Calculated properties

## La2IrPd [Amm2], (010) surface, 7.9 Å film
GGA-PBEsol results
surface energy σ: 1.17 J/m^2

## Pb4SnSe2Te3 [Imm2], (100) surface, 8.9 Å film
r²SCAN+rVV10 results
remark: doubtful: it includes the strain energy of another functional's geometry
surface energy σ: 0.37 J/m^2

## Mg6Si2N(1 1 1) surface [Fm-3m], d_slab = 19.5 Å
PET-OMat-S (machine-learned potential) results
surface energy σ: 0.67 J/m^2

## Ta7Nb(1 0 0) surface [I4/mmm], d_slab = 11.6 Å
LDA results
remark: doubtful: it includes the strain energy of another functional's geometry
surface energy σ: 2.83 J/m^2

## MgSc3Pd2 [P4/mmm], (110) surface, 7.1 Å film
MACE-MPA-0 (machine-learned potential) results
surface energy σ: 1.04 J/m^2

## BaPtZn(11-20) surface [P-6m2], d_slab = 17.5 Å
MACE-MPA-0 (machine-learned potential) results
surface energy σ: 0.63 J/m^2

## LaAu2Ag2(1 0 1) surface [I4/mmm], d_slab = 11.5 Å
r²SCAN+SOC results
surface energy σ: 1.09 J/m^2

## PtAg2Cu4 [R3m], (11-20) surface, 5.4 Å film
MACE-MPA-0 (machine-learned potential) results
surface energy σ: 1.22 J/m^2

## Ga3Al2N2P3 [I-4m2], (100) surface, 3.6 Å film
GGA-PBEsol results
remark: doubtful: the cells may differ in a second way, such as a distortion that only some of them made, so their differences needn't come from the stated change
surface energy σ: 0.72 J/m^2

## YMn2GeSi(1 0 0) surface [I4mm], d_slab = 5.8 Å
r²SCAN results
remark: doubtful: it includes the strain energy of another functional's geometry
surface energy σ: 1.85 J/m^2

## YAg2Al [Fm-3m], (110) surface, 7.1 Å film
SevenNet-l3i5 (machine-learned potential) results
surface energy σ: 0.96 J/m^2

## Cs2MoOBr5(1 0 0) surface [I4mm], d_slab = 11.2 Å
r²SCAN+D3(BJ) results
remark: doubtful: it includes the strain energy of another functional's geometry
surface energy σ: 0.16 J/m^2